Calculated properties

At the MACE-MPA-0 (machine-learned potential) level, ordered Ni2Ge0.5Si0.5 [P-6] shows a volume of 11.5 Å³ per atom.

According to PBE+D3(BJ), NbScPS2 [R3m] (-1% isotropic strain within the (0001) plane) has a volume of 18.3 Å³ per atom.

At the GFN1-xTB (tight binding) level, Si5C3 [Pm] (+2% [100] uniaxial strain) shows a volume of 13.9 Å³ per atom.

According to r2SCAN+rVV10, 1T-HfSe2 [P-3m1] has a volume of 25.2 Å³ per atom.